First-principles data

| formula | system | theory | remark | reduction energy of the stoichiometric interface (relative to O2 at 0 K, uncorrected) [eV per O removed] |
|---|---|---|---|---|
| a shorted capacitor of polar (Pca21) Hf0.5Zr0.5O2 (001) between Ti-ended TiN(111) electrodes | 8 cation planes thick, ordered alloy, rock-salt TiN strained to fit the film, abrupt single-domain model, polarization counted from cubic fluorite, with 1/2 O removed for each outermost cation at its top interface, polarized away from the top interface | RPBE on r2SCAN+rVV10 geometries | not checked against measurements; the film became distorted at an interface; the reference film became distorted at an interface; includes any change in the interface's reconstruction | 4.75 |
| shorted FeCAP made of (111)-oriented Pca21 Hf0.5Zr0.5O2 and Ru(0001) electrodes | 6 cation planes thick, ordered alloy, hcp Ru strained to fit the film, abrupt single-domain model, polarization counted from cubic fluorite, with 1/4 O removed for each outermost cation at its top interface, polarized toward the top interface | LDA on r2SCAN+rVV10 geometries | not checked against measurements; includes any change in the interface's reconstruction | 4.23 |
| a shorted capacitor of polar (Pca21) Hf0.5Zr0.5O2 (001) between Mo(110) electrodes | 8 cation planes thick, ordered alloy, bcc Mo strained to fit the film, abrupt single-domain model, polarization counted from cubic fluorite, with 1/2 O removed for each outermost cation at its top interface, polarized away from the top interface | r2SCAN+rVV10 | not checked against measurements; includes any change in the interface's reconstruction | 4.52 |